Simulation summary

According to DFT (r2SCAN), Zr substituting for Ta in Ta2Au [Fmmm] (8.33% Zr) has a lattice parameter along the a axis of 3.720 angstrom, a b-axis length of 4.295 angstrom, a lattice parameter c of 13.36 angstrom, an average bond length at the dopant site (12 nearest neighbors) of 2.976 angstrom and an atomic volume change ΔΩ/Ω_0 of 1.298 %.